Computed values

Within DFT-r2SCAN, orthorhombic PtPd4Mn3 [Cmmm] is found to have a local magnetic moment on Pt of 0.10 μB.

tetragonal InY [P4/mmm] was studied in DFT-r2SCAN, where its closest Y–In contact distance equals 3.29 Å.

tetragonal La2CaTe4 [I-42d] was studied in r²SCAN+rVV10, where its electron mass m* in the basal (ab) plane equals 0.72 m₀ and its electron effective mass along c equals 0.45 m₀.

Within DFT-r2SCAN, orthorhombic SnAu3Ba4 [Pmm2] is found to have a maximum ρλ over the transport axes of 83.7 ×10⁻¹⁶ Ω m².